Computed values

Compound; Symmetry; Theory; Volume [Å³ per atom]
monoclinic NbWS4; Pm; r2SCAN+rVV10; 18.7
orthorhombic RbTiCdAs2; Cmme; r2SCAN meta-GGA; 27.8